ordered Ga0.75In0.25As [No. 215]
functional: PBEsol
bulk modulus: 63 GPa

LiAuCuIn [No. 216]
functional: PET-OMat-S (machine-learned potential)
bulk modulus: 80 GPa

AuPtCd2Pb2 [No. 22]
functional: SevenNet-l3i5 (machine-learned potential)
bulk modulus: 52 GPa

Fe3Co2Pt7 [No. 115]
functional: MACE-MPA-0 (machine-learned potential)
bulk modulus: 239 GPa